Computed values

crystal & system & theory & remark & result \\
\hline
H-covered Si(100)-(2×1) at 1 ML (one H per dimer atom) & reaction Si-H* + ZrCl4 → Si-ZrCl3* + HCl (ligand exchange on a hydrogen-ended surface), 1.18 nm² slab cell & ωB97M-V//r2SCAN+rVV10 & not checked against measurements & adsorption energy before reaction (negative if bound) -0.60 eV; reaction energy (from the separated reactants to the separated products) 1.36 eV; reaction energy (from the separated reactants to the adsorbed products, before desorption) 0.94 eV; desorption energy of the gaseous product 0.42 eV \\
geminal-silanol-terminated α-quartz SiO$_2$(0001) (9.7 OH nm⁻²) & etch step (*O)2Si(OH)2 + HCOOH(g) → (*O)Si(OCHO)(OH)2 + *OH (HCOOH breaking the Si-O back bond), periodic slab with a lateral area of 1.44 nm² & HSE06-D3(BJ)//r2SCAN+rVV10 with a ωB97M-V cluster correction & not checked against measurements & adsorption energy before reaction (negative if bound) -0.57 eV; reaction energy (from the separated reactants to the product) 1.20 eV \\